AM05 run on C2Si3 (space group Imma) finished: theoretical band gap = 0.00 eV